First-principles data

At the LDA level, the (110) surface of YZr2Ga (Cmcm) (4.2 Å film) (remark: doubtful: it includes the strain energy of another functional's geometry) shows a surface energy σ of 1.71 J/m^2.

At the r2SCAN+SOC level, the (11-20) Nb3MoAl2C2 surface (#156) (7.7 Å film) (remark: doubtful: it includes the strain energy of another functional's geometry) shows a surface energy σ of 2.68 J/m^2.